DFT results

Calculations on monoclinic PbThF₈ in Pc with HSE06 hybrid DFT yield a calculated E_gap of 4.33 eV.